Relaxed structures from a DFT study of an extra O atom in amorphous W2N

They can include metastable forms, forms that only their symmetry keeps from distorting, and reference structures, such as a clean host or a free molecule. Many lattices were held, and may come from another functional. Learned potentials proposed many of the starting structures, and made any amorphous part.

A cell of the glass with one added O atom (36 N, 1 O and 72 W atoms), relaxed in r2SCAN:
109
Lattice="11.3429 0.0958 0.1849 0.0939 11.2047 -0.1757 0.1806 -0.1729 11.2109" pbc="T T T"
N 9.073 7.549 0.189
W 5.323 9.275 0.156
W 10.525 6.117 0.345
W 10.319 3.003 0.533
W 7.614 6.133 0.477
W 0.797 8.778 0.533
W 11.035 0.308 0.604
W 1.729 2.015 0.649
W 2.126 6.332 0.671
W 3.588 3.966 0.847
W 4.611 1.235 0.92
W 4.969 6.521 0.896
N 10.424 9.634 1.133
N 7.216 9.401 1.352
N 8.909 0.491 1.488
W 7.67 2.283 1.465
N 4.09 10.477 1.58
N 6.358 0.774 1.835
W 0.965 4.344 1.893
W 8.857 8.325 1.993
W 3.344 8.505 1.984
N 1.547 7.799 2.133
W 9.222 5.046 2.338
W 2.13 11.116 2.296
N 9.389 2.957 2.367
W 6.145 4.48 2.626
W 7.717 10.803 2.749
W 6.374 8.14 2.829
W 11.254 6.92 2.881
W 10.545 10.579 2.87
N 5.256 6.344 2.965
W 11.376 2.22 3.085
W 3.118 2.578 3.081
W 3.333 5.459 3.09
W 5.6 1.754 3.573
N 1.236 5.623 3.627
N 10.124 8.462 3.566
N 0.796 10.123 3.628
W 4.621 10.155 3.692
N 7.796 5.194 3.803
N 1.756 1.331 3.957
W 8.232 3.113 4.138
N 9.138 10.952 4.267
O 6.263 0.014 4.376
W 8.905 6.892 4.386
N 6.214 3.403 4.46
N 2.788 4.02 4.518
W 4.203 7.425 4.626
W 10.921 4.903 4.668
N 5.723 8.779 4.748
W 2.152 9.457 4.721
N 10.413 2.954 4.769
W 1.13 2.851 5.34
N 2.347 7.596 5.292
W 3.13 0.549 5.371
W 9.035 9.304 5.441
W 9.888 1.195 5.547
W 4.474 3.626 5.5
W 6.772 5.133 5.532
W 2.209 5.609 5.727
N 8.074 2.014 5.796
N 10.028 7.531 5.927
W 6.683 7.659 6.152
N 3.005 2.388 6.345
W 5.726 10.448 6.331
N 0.283 1.335 6.381
N 9.94 5.056 6.448
N 7.72 10.418 6.45
N 10.465 10.28 6.757
W 1.092 10.806 6.93
W 8.603 3.594 6.961
W 4.588 6.013 7.033
W 4.715 1.582 7.222
N 1.012 6.657 7.277
W 2.513 8.111 7.285
W 11.026 8.395 7.345
W 0.191 4.696 7.403
W 8.825 6.58 7.363
W 7.661 1.038 7.533
W 2.894 3.677 7.891
W 10.493 2.145 8.102
W 3.417 10.705 8.092
W 6.129 3.652 8.234
N 7.783 4.979 8.217
W 7.764 9.343 8.176
N 0.948 3.066 8.43
W 5.182 8.783 8.404
W 10.035 10.823 8.833
N 4.565 6.891 8.886
W 6.616 6.408 9.05
W 1.132 9.574 9.331
W 1.297 1.221 9.402
W 1.1 6.82 9.351
W 5.881 0.461 9.464
W 9.748 7.833 9.517
N 6.44 9.761 9.704
W 3.834 2.194 9.831
W 8.81 4.516 9.832
W 4.05 5.146 9.757
W 8.238 1.916 9.988
N 8.897 9.592 9.976
N 10.292 1.389 10.175
W 1.389 4.119 10.204
W 3.362 7.952 10.239
N 10.721 4.274 10.387
W 3.043 10.667 10.847
N 6.494 7.332 10.863
W 6.193 3.747 10.97
W 7.78 10.771 11.154

A cell of the glass with one added O atom (36 N, 1 O and 72 W atoms), relaxed in r2SCAN:
109
Lattice="11.3429 0.0958 0.1849 0.0939 11.2047 -0.1757 0.1806 -0.1729 11.2109" pbc="T T T"
W 5.366 9.322 0.098
N 9.077 7.59 0.222
W 10.526 6.155 0.341
W 7.602 6.189 0.448
W 10.297 3.08 0.547
W 11.004 0.335 0.589
W 1.756 2.045 0.62
W 2.097 6.38 0.645
W 0.801 8.832 0.555
W 3.589 3.958 0.808
W 4.925 6.547 0.888
W 4.834 1.224 1.226
N 10.413 9.663 1.169
N 7.172 9.456 1.331
N 4.061 10.535 1.425
N 8.823 0.49 1.494
W 7.557 2.12 1.528
W 0.924 4.375 1.861
W 3.349 8.616 1.85
W 8.787 8.376 1.988
N 1.566 7.86 2.226
N 9.309 2.947 2.34
W 9.191 5.067 2.313
W 2.016 0.016 2.423
W 6.059 4.44 2.581
W 6.29 8.201 2.809
W 7.56 10.882 2.756
N 5.209 6.315 2.895
W 11.226 6.971 2.89
W 10.503 10.667 2.852
W 3.072 2.581 3.038
W 3.254 5.353 3.046
W 11.318 2.257 3.056
N 0.784 10.136 3.497
W 4.654 10.42 3.485
N 1.188 5.619 3.601
N 10.044 8.482 3.554
W 5.645 1.737 3.694
N 7.713 5.228 3.747
N 1.727 1.348 3.969
W 8.132 3.186 4.083
W 2.229 9.186 4.247
N 9.058 11.015 4.191
W 8.8 6.888 4.332
N 6.263 0.019 4.482
N 6.143 3.523 4.477
N 2.674 3.975 4.518
N 10.348 2.998 4.73
W 10.875 4.93 4.675
W 4.374 7.053 4.699
N 5.412 8.805 4.652
N 2.428 7.481 5.176
W 1.047 2.813 5.334
W 8.891 9.315 5.318
W 3.092 0.465 5.355
W 9.773 1.269 5.454
W 4.386 3.671 5.475
W 6.696 5.212 5.519
W 2.13 5.573 5.705
N 8.005 2.102 5.766
N 9.902 7.543 5.883
O 10.72 9.978 6.016
W 6.543 7.743 6.13
W 6.001 10.367 6.141
N 2.554 10.015 6.164
N 0.152 1.267 6.319
N 2.992 2.345 6.292
N 9.947 5.069 6.479
N 8.013 10.591 6.551
W 8.563 3.637 6.925
W 4.471 5.986 7.13
W 2.48 8.135 7.102
W 0.779 10.776 7.092
W 4.738 1.536 7.152
N 0.923 6.705 7.215
W 8.76 6.572 7.307
W 10.944 8.383 7.312
W 0.19 4.657 7.41
W 7.62 1.16 7.561
W 2.897 3.624 7.879
W 3.398 10.711 7.987
W 10.453 2.047 8.087
W 7.793 9.366 8.133
W 6.075 3.661 8.237
N 7.753 4.966 8.21
N 0.909 3.022 8.42
W 5.134 8.785 8.4
W 6.617 6.425 9.026
N 4.606 6.901 8.958
W 1.055 6.823 9.295
W 10.07 10.836 9.256
W 5.844 0.421 9.364
W 1.371 1.233 9.365
W 1.104 9.555 9.353
W 9.664 7.723 9.499
N 6.439 9.735 9.625
W 4.03 5.12 9.748
W 8.811 4.561 9.823
W 3.89 2.174 9.853
W 8.221 1.939 10.01
N 8.842 9.487 9.959
N 10.304 1.514 10.22
W 1.383 4.133 10.178
W 3.287 7.962 10.166
N 10.717 4.324 10.37
W 3.051 10.683 10.842
N 6.473 7.354 10.862
W 6.234 3.717 11
W 7.747 10.792 11.106

A cell of the glass after its guest was taken out (36 N and 72 W atoms), relaxed in r2SCAN:
108
Lattice="11.3429 0.0958 0.1849 0.0939 11.2047 -0.1757 0.1806 -0.1729 11.2109" pbc="T T T"
W 5.362 9.293 0.126
N 9.063 7.558 0.208
W 10.53 6.135 0.343
W 7.587 6.154 0.444
W 11.022 0.317 0.543
W 10.311 3.069 0.542
W 0.779 8.8 0.534
W 1.772 2.025 0.616
W 2.106 6.363 0.648
W 3.604 3.951 0.813
W 4.928 6.534 0.905
N 10.402 9.658 1.136
W 4.864 1.183 1.254
N 7.184 9.423 1.32
N 4.028 10.522 1.448
N 8.787 0.48 1.53
W 7.554 2.134 1.511
W 0.939 4.351 1.852
W 3.311 8.606 1.879
W 8.784 8.345 1.978
N 1.539 7.834 2.185
N 9.313 2.936 2.338
W 9.166 5.058 2.31
W 1.992 -0.011 2.457
W 6.1 4.464 2.576
W 7.535 10.848 2.745
W 6.277 8.192 2.805
W 10.458 10.665 2.819
N 5.196 6.32 2.92
W 11.212 6.955 2.883
W 11.294 2.243 3.042
W 3.085 2.565 3.043
W 3.259 5.348 3.057
N 0.711 10.151 3.532
W 4.643 10.414 3.499
N 1.192 5.613 3.596
N 10.029 8.481 3.551
W 5.65 1.754 3.7
N 7.728 5.255 3.773
N 1.721 1.347 3.967
W 8.13 3.206 4.082
N 9.033 10.987 4.192
W 8.843 6.897 4.361
W 2.136 9.271 4.404
N 6.253 0.023 4.473
N 6.135 3.555 4.479
N 2.657 3.957 4.514
W 10.878 4.902 4.641
N 10.34 2.97 4.732
W 4.34 7.108 4.704
N 5.442 8.814 4.661
N 2.423 7.493 5.176
W 3.081 0.452 5.341
W 1.016 2.775 5.343
W 8.889 9.334 5.362
W 9.717 1.227 5.452
W 4.37 3.674 5.475
W 6.686 5.243 5.531
W 2.106 5.568 5.69
N 7.999 2.129 5.77
N 9.927 7.648 5.901
W 6.575 7.786 6.127
W 5.995 10.43 6.16
N 0.135 1.198 6.285
N 2.974 2.344 6.303
N 2.638 10.012 6.285
N 9.923 5.13 6.41
N 8.028 10.643 6.557
W 8.601 3.646 6.928
W 0.782 10.697 6.941
W 4.48 6 7.117
W 2.477 8.101 7.138
W 4.704 1.554 7.186
N 0.916 6.704 7.207
W 8.763 6.604 7.298
W 10.944 8.472 7.336
W 7.576 1.195 7.579
W 11.5 4.765 7.554
W 2.895 3.661 7.872
W 3.434 10.702 8.035
W 10.495 2.087 8.055
W 7.83 9.406 8.138
W 6.082 3.67 8.228
N 7.779 4.971 8.199
N 0.936 3.034 8.401
W 5.176 8.779 8.414
W 6.636 6.418 9.015
N 4.619 6.903 8.952
W 10.09 10.823 9.2
W 1.056 6.816 9.281
W 1.132 9.549 9.324
W 5.855 0.417 9.384
W 1.37 1.227 9.363
W 9.706 7.748 9.514
W 4.032 5.13 9.745
N 6.459 9.729 9.653
W 3.885 2.174 9.841
W 8.837 4.556 9.811
W 8.276 1.942 9.981
N 8.87 9.506 9.971
N 10.363 1.508 10.173
W 1.388 4.133 10.159
W 3.301 7.967 10.173
N 10.732 4.308 10.359
N 6.469 7.327 10.856
W 3.035 10.669 10.869
W 6.221 3.667 10.976
W 7.748 10.795 11.104

A cell of the glass with one added O atom (36 N, 1 O and 72 W atoms), relaxed in r2SCAN:
109
Lattice="11.3429 0.0958 0.1849 0.0939 11.2047 -0.1757 0.1806 -0.1729 11.2109" pbc="T T T"
N 9.105 7.569 0.105
W 5.395 9.245 0.102
W 10.582 6.141 0.247
W 7.638 6.17 0.406
W 0.806 8.783 0.431
W 11.136 0.324 0.47
W 1.813 1.991 0.483
W 10.332 3.02 0.496
W 2.131 6.323 0.593
W 3.66 3.962 0.787
W 4.992 6.509 0.87
N 10.458 9.681 1.054
W 4.78 1.103 1.302
N 7.243 9.399 1.306
N 8.744 0.444 1.527
N 4.051 10.424 1.463
W 7.5 2.073 1.568
W 0.974 4.28 1.852
W 8.901 8.305 1.908
W 3.31 8.503 1.874
N 1.507 7.78 2.025
W 2.145 11.134 2.204
N 9.319 2.931 2.267
W 9.292 5.093 2.267
W 6.143 4.503 2.618
W 6.435 8.185 2.785
W 10.48 10.678 2.751
W 7.612 10.79 2.803
N 5.246 6.375 2.905
W 11.228 6.886 2.886
W 11.367 2.203 3.003
W 3.112 2.575 2.979
W 3.352 5.433 3.023
N 10.141 8.486 3.481
N 0.753 10.165 3.467
W 4.694 10.273 3.537
W 5.729 1.713 3.626
N 1.2 5.565 3.556
N 7.832 5.205 3.71
N 1.744 1.326 3.859
W 8.313 3.206 4.06
N 9.128 11.1 4.171
W 8.873 6.95 4.328
N 2.795 4.017 4.443
N 6.276 0.014 4.464
N 6.275 3.456 4.454
W 4.15 7.445 4.517
W 10.919 4.755 4.647
N 5.629 8.796 4.646
W 2.101 9.464 4.552
N 10.389 2.671 4.775
N 2.287 7.61 5.142
W 3.163 0.56 5.274
W 1.156 2.812 5.268
W 8.913 9.411 5.35
W 4.479 3.647 5.408
W 6.76 5.181 5.462
W 2.153 5.629 5.602
O 8.107 2.051 5.77
N 9.975 7.684 5.819
W 9.874 1.003 6.078
W 6.658 7.761 6.063
W 5.926 10.477 6.17
N 3.028 2.419 6.268
N 10.003 5.119 6.391
N 0.375 1.37 6.463
N 7.888 10.716 6.528
N 10.485 10.369 6.666
W 1.22 10.721 6.712
W 8.633 3.687 6.857
W 4.589 6.051 6.938
W 4.68 1.544 7.146
W 2.532 8.106 7.14
W 8.829 6.613 7.229
N 0.979 6.718 7.158
W 0.275 4.721 7.333
W 10.997 8.445 7.28
W 7.47 1.261 7.65
W 2.933 3.722 7.812
W 3.474 10.767 8.004
W 6.098 3.82 8.068
W 7.818 9.421 8.104
N 7.877 4.969 8.181
W 5.154 8.687 8.194
W 10.457 2.248 8.269
N 1.002 3.106 8.385
N 4.701 6.854 8.848
W 10.157 10.814 8.762
W 6.725 6.423 8.942
W 1.516 1.276 9.224
W 1.141 6.854 9.236
W 1.189 9.61 9.204
W 5.717 0.115 9.43
N 6.205 2.195 9.4
W 9.755 7.836 9.427
N 6.469 9.488 9.609
W 4.092 5.177 9.7
W 4.097 2.244 9.828
W 8.924 4.525 9.797
N 8.974 9.656 9.889
W 8.234 1.985 10.031
W 3.36 7.908 10.107
W 1.473 4.106 10.161
N 10.153 1.25 10.294
N 10.818 4.277 10.357
W 3.121 10.626 10.733
N 6.49 7.279 10.803
W 6.308 3.675 11.044
W 7.738 10.705 11.107

A cell of the glass after its guest was taken out (36 N and 72 W atoms), relaxed in r2SCAN:
108
Lattice="11.3429 0.0958 0.1849 0.0939 11.2047 -0.1757 0.1806 -0.1729 11.2109" pbc="T T T"
N 9.102 7.54 0.095
W 5.408 9.238 0.06
W 10.563 6.109 0.244
W 7.622 6.142 0.381
W 0.807 8.766 0.426
W 11.138 0.304 0.496
W 1.795 1.992 0.521
W 10.333 2.996 0.487
W 2.136 6.332 0.574
W 3.636 3.966 0.803
W 4.977 6.516 0.872
N 10.456 9.653 1.059
N 7.23 9.388 1.281
W 4.763 1.149 1.351
N 8.778 0.438 1.496
N 4.045 10.459 1.463
W 7.518 2.068 1.577
W 0.959 4.292 1.852
W 8.887 8.293 1.896
W 3.306 8.526 1.858
N 1.518 7.774 2.034
W 2.131 11.147 2.234
N 9.336 2.9 2.261
W 9.261 5.046 2.284
W 6.07 4.47 2.639
W 7.603 10.788 2.748
W 6.401 8.172 2.755
W 10.478 10.659 2.75
N 5.228 6.361 2.912
W 11.222 6.89 2.858
W 3.102 2.582 3.01
W 3.325 5.431 3.047
W 11.336 2.269 3.086
N 10.13 8.491 3.471
N 0.747 10.178 3.501
W 4.684 10.266 3.543
N 1.178 5.564 3.56
W 5.737 1.7 3.696
N 7.753 5.241 3.691
N 1.71 1.355 3.885
W 8.294 3.253 4.077
N 9.113 11.166 4.129
W 8.857 6.956 4.307
N 6.395 11.182 4.261
N 6.275 3.447 4.493
N 2.756 4.015 4.472
W 4.154 7.453 4.522
W 10.874 4.797 4.64
N 5.639 8.794 4.633
W 2.105 9.486 4.576
N 10.204 2.743 4.93
N 2.293 7.622 5.138
W 3.166 0.593 5.278
W 1.089 2.812 5.345
W 8.951 9.447 5.335
W 4.464 3.654 5.405
W 6.763 5.176 5.483
W 2.163 5.645 5.617
N 9.966 7.674 5.811
W 9.754 1.002 5.981
W 6.675 7.792 6.053
W 5.998 10.532 6.156
N 3.021 2.425 6.284
N 0.247 1.371 6.494
N 10.058 5.127 6.46
N 7.985 10.823 6.496
W 8.706 3.632 6.699
N 10.514 10.36 6.66
W 1.214 10.773 6.756
W 4.589 6.053 6.925
W 4.723 1.54 7.137
N 1 6.723 7.139
W 2.548 8.122 7.135
W 8.843 6.611 7.228
W 11.013 8.44 7.254
W 0.312 4.709 7.388
W 7.554 1.336 7.64
W 2.978 3.715 7.831
W 3.486 10.769 8.006
W 6.15 3.809 8.053
N 7.916 4.923 8.108
W 7.857 9.437 8.065
W 5.176 8.682 8.174
W 10.514 2.214 8.343
N 1.046 3.08 8.392
N 4.716 6.85 8.835
W 10.173 10.807 8.766
W 6.736 6.39 8.912
W 1.149 6.832 9.221
W 1.202 9.599 9.209
W 1.573 1.279 9.255
W 5.727 0.109 9.439
N 6.195 2.181 9.389
W 9.773 7.806 9.41
N 6.502 9.473 9.572
W 4.112 5.175 9.706
W 8.882 4.491 9.771
W 4.091 2.234 9.853
N 8.995 9.615 9.872
W 8.211 1.925 10.044
W 3.374 7.918 10.087
W 1.462 4.117 10.164
N 10.165 1.239 10.295
N 10.787 4.24 10.323
N 6.489 7.256 10.777
W 3.139 10.631 10.753
W 6.282 3.665 11.035
W 7.78 10.678 11.069
